Simulation summary

scalar-relativistic LDA run on free pair of neutral zinc and technetium atoms, lowest-lying state found, measured from the free-atom dissociation limit (remark: not checked against measurements) finished: interatomic potential at 0.7 Å = 579.9 eV, interatomic potential at 0.8 Å = 339.0 eV, interatomic potential at 0.9 Å = 207.6 eV, interatomic potential at 1 Å = 130.1 eV, interatomic potential at 1.1 Å = 82.37 eV, interatomic potential at 1.2 Å = 52.46 eV
scalar-relativistic PBE0 run on free pair of neutral scandium and palladium atoms, lowest-lying state found, measured from the free-atom dissociation limit (remark: not checked against measurements) finished: interatomic potential at 2 Å = -2.069 eV
scalar-relativistic ωB97M-V run on free pair of neutral neon and cadmium atoms, lowest-lying state found, measured from the free-atom dissociation limit (remark: not checked against measurements) finished: interatomic potential at 1.8 Å = 3.023 eV, interatomic potential at 2 Å = 1.493 eV, interatomic potential at 2.2 Å = 0.769 eV, interatomic potential at 2.4 Å = 0.403 eV, interatomic potential at 2.6 Å = 0.209 eV, interatomic potential at 2.8 Å = 0.104 eV
scalar-relativistic CCSD(T) run on free pair of neutral aluminum and rubidium atoms, lowest-lying state found, measured from the free-atom dissociation limit (remark: not checked against measurements) finished: interatomic potential at 1.2 Å = 52.04 eV, interatomic potential at 1.3 Å = 36.45 eV, interatomic potential at 1.4 Å = 25.57 eV, interatomic potential at 1.5 Å = 18.13 eV, interatomic potential at 1.6 Å = 13.01 eV, interatomic potential at 1.8 Å = 6.954 eV
scalar-relativistic LDA run on an isolated pair of neutral S and Pd atoms, lowest electronic state found, relative to the separate atoms (remark: not checked against measurements) finished: interatomic potential at 1.2 Å = 35.09 eV, interatomic potential at 1.3 Å = 20.15 eV, interatomic potential at 1.4 Å = 10.66 eV, interatomic potential at 1.5 Å = 4.591 eV, interatomic potential at 1.6 Å = 0.739 eV, interatomic potential at 1.8 Å = -3.025 eV
scalar-relativistic CCSD(T) run on free pair of neutral niobium and thallium atoms, lowest-lying state found, measured from the free-atom dissociation limit (remark: not checked against measurements; lacks spin-orbit coupling, which matters here) finished: interatomic potential at 1.1 Å = 182.6 eV, interatomic potential at 1.2 Å = 121.0 eV, interatomic potential at 1.3 Å = 81.49 eV, interatomic potential at 1.4 Å = 55.11 eV, interatomic potential at 1.5 Å = 37.29 eV, interatomic potential at 1.6 Å = 25.14 eV
scalar-relativistic ωB97M-V run on an isolated pair of neutral Be and Ir atoms, lowest electronic state found, relative to the separate atoms (remark: not checked against measurements) finished: interatomic potential at 0.15 Å = 8966.3 eV, interatomic potential at 0.2 Å = 4942.0 eV, interatomic potential at 0.25 Å = 3017.3 eV, interatomic potential at 0.3 Å = 1977.9 eV, interatomic potential at 0.35 Å = 1348.2 eV, interatomic potential at 0.4 Å = 940.9 eV
scalar-relativistic Hartree-Fock run on free pair of neutral sodium and cadmium atoms, lowest-lying state found, measured from the free-atom dissociation limit (remark: not checked against measurements) finished: interatomic potential at 1.1 Å = 63.51 eV, interatomic potential at 1.2 Å = 41.35 eV, interatomic potential at 1.3 Å = 27.48 eV, interatomic potential at 1.4 Å = 18.77 eV, interatomic potential at 1.5 Å = 13.19 eV, interatomic potential at 1.6 Å = 9.492 eV
scalar-relativistic ωB97M-V run on an isolated pair of neutral S and Sc atoms, lowest electronic state found, relative to the separate atoms (remark: not checked against measurements) finished: interatomic potential at 1.6 Å = 1.967 eV, interatomic potential at 1.8 Å = -2.702 eV, interatomic potential at 2 Å = -4.399 eV
scalar-relativistic PBE0 run on free pair of neutral potassium and yttrium atoms, lowest-lying state found, measured from the free-atom dissociation limit (remark: not checked against measurements) finished: interatomic potential at 0.25 Å = 8042.5 eV, interatomic potential at 0.3 Å = 5282.5 eV, interatomic potential at 0.35 Å = 3684.1 eV, interatomic potential at 0.4 Å = 2596.9 eV, interatomic potential at 0.45 Å = 1842.1 eV, interatomic potential at 0.5 Å = 1347.8 eV
scalar-relativistic CCSD(T) run on an isolated pair of neutral La and W atoms, lowest electronic state found, relative to the separate atoms (remark: not checked against measurements; lacks spin-orbit coupling, which matters here; less sure, as one determinant describes the pair poorly) finished: interatomic potential at 2.2 Å = -2.811 eV
scalar-relativistic CCSD(T) run on free pair of neutral cobalt and antimony atoms, lowest-lying state found, measured from the free-atom dissociation limit (remark: not checked against measurements) finished: interatomic potential at 0.3 Å = 8611.1 eV, interatomic potential at 0.6 Å = 1118.7 eV, interatomic potential at 0.9 Å = 252.0 eV, interatomic potential at 1 Å = 161.0 eV, interatomic potential at 1.1 Å = 101.1 eV, interatomic potential at 1.3 Å = 40.98 eV
scalar-relativistic Hartree-Fock run on free pair of neutral neon and barium atoms, lowest-lying state found, measured from the free-atom dissociation limit (remark: not checked against measurements; the basis may hold a barely bound electron too tightly) finished: interatomic potential at 0.35 Å = 2806.9 eV
scalar-relativistic r2SCAN run on an isolated pair of neutral Li and Zr atoms, lowest electronic state found, relative to the separate atoms (remark: not checked against measurements; r2SCAN's free Zr atom has a configuration that isn't the lowest in CCSD(T)) finished: interatomic potential at 2 Å = 0.383 eV, interatomic potential at 2.2 Å = -0.133 eV, interatomic potential at 2.4 Å = -0.499 eV
scalar-relativistic MP2 run on free pair of neutral neon and sulfur atoms, lowest-lying state found, measured from the free-atom dissociation limit (remark: not checked against measurements) finished: interatomic potential at 0.1 Å = 11832.5 eV, interatomic potential at 0.125 Å = 8309.2 eV, interatomic potential at 0.15 Å = 6135.5 eV, interatomic potential at 0.2 Å = 3633.4 eV, interatomic potential at 0.25 Å = 2290.0 eV, interatomic potential at 0.3 Å = 1518.0 eV
scalar-relativistic Hartree-Fock run on single gas-phase pair of neutral Na atoms, lowest-lying state found, measured from the free-atom dissociation limit (remark: not checked against measurements) finished: interatomic potential at 0.35 Å = 850.0 eV, interatomic potential at 0.4 Å = 600.7 eV, interatomic potential at 0.45 Å = 437.5 eV, interatomic potential at 0.5 Å = 328.5 eV, interatomic potential at 0.6 Å = 203.8 eV, interatomic potential at 0.7 Å = 143.5 eV
scalar-relativistic MP2 run on free pair of neutral fluorine and cesium atoms, lowest-lying state found, measured from the free-atom dissociation limit (remark: not checked against measurements) finished: interatomic potential at 1.1 Å = 46.07 eV, interatomic potential at 1.2 Å = 27.18 eV, interatomic potential at 1.3 Å = 15.68 eV, interatomic potential at 1.4 Å = 8.506 eV, interatomic potential at 1.5 Å = 3.837 eV, interatomic potential at 1.6 Å = 0.676 eV
scalar-relativistic MP2 run on free pair of neutral cadmium and tungsten atoms, lowest-lying state found, measured from the free-atom dissociation limit (remark: not checked against measurements; lacks spin-orbit coupling, which matters here) finished: interatomic potential at 1.8 Å = 9.774 eV, interatomic potential at 2 Å = 3.913 eV, interatomic potential at 2.2 Å = 1.180 eV, interatomic potential at 2.4 Å = -0.002 eV, interatomic potential at 2.6 Å = -0.431 eV
scalar-relativistic Hartree-Fock run on free pair of neutral hydrogen and cesium atoms, lowest-lying state found, measured from the free-atom dissociation limit (remark: not checked against measurements) finished: interatomic potential at 0.05 Å = 10210.9 eV, interatomic potential at 0.07 Å = 6373.1 eV, interatomic potential at 0.1 Å = 3700.5 eV, interatomic potential at 0.125 Å = 2568.9 eV, interatomic potential at 0.15 Å = 1887.1 eV, interatomic potential at 0.2 Å = 1137.1 eV
scalar-relativistic MP2 run on free pair of neutral chromium and barium atoms, lowest-lying state found, measured from the free-atom dissociation limit (remark: not checked against measurements) finished: interatomic potential at 0.4 Å = 3969.4 eV, interatomic potential at 0.45 Å = 2850.9 eV, interatomic potential at 0.5 Å = 2047.3 eV, interatomic potential at 0.6 Å = 1103.8 eV, interatomic potential at 0.7 Å = 646.9 eV, interatomic potential at 0.8 Å = 404.6 eV
scalar-relativistic ωB97M-V run on free pair of neutral iodine and rhenium atoms, lowest-lying state found, measured from the free-atom dissociation limit (remark: not checked against measurements) finished: interatomic potential at 0.9 Å = 496.4 eV, interatomic potential at 1 Å = 317.7 eV, interatomic potential at 1.1 Å = 206.5 eV
scalar-relativistic PBE0 run on free pair of neutral lutetium and osmium atoms, lowest-lying state found, measured from the free-atom dissociation limit (remark: not checked against measurements; lacks spin-orbit coupling, which matters here) finished: interatomic potential at 1.1 Å = 154.2 eV, interatomic potential at 1.2 Å = 91.93 eV, interatomic potential at 1.3 Å = 54.15 eV, interatomic potential at 1.4 Å = 30.97 eV, interatomic potential at 1.5 Å = 16.80 eV, interatomic potential at 1.6 Å = 8.287 eV
scalar-relativistic MP2 run on an isolated pair of neutral H and Cd atoms, lowest electronic state found, relative to the separate atoms (remark: not checked against measurements) finished: interatomic potential at 1.2 Å = 2.476 eV, interatomic potential at 1.3 Å = 1.112 eV, interatomic potential at 1.4 Å = 0.284 eV, interatomic potential at 1.5 Å = -0.186 eV
scalar-relativistic Hartree-Fock run on free pair of neutral calcium and chromium atoms, lowest-lying state found, measured from the free-atom dissociation limit (remark: not checked against measurements) finished: interatomic potential at 0.5 Å = 944.0 eV, interatomic potential at 0.6 Å = 545.4 eV, interatomic potential at 0.7 Å = 304.2 eV, interatomic potential at 0.8 Å = 181.0 eV, interatomic potential at 0.9 Å = 118.1 eV, interatomic potential at 1 Å = 78.64 eV